Compound & Space group & Functional & Remark & Energy of mixing from GaAlO3 and InAlO3 in the R3c structure [meV/atom] \\
\hline
Al4GaIn3O12 & No. 146 & AM05 & doubtful: it includes the strain energy of another functional's geometry & 14.76 \\
Al2GaInO6 & No. 146 & RPBE+D3 & - & 12.60 \\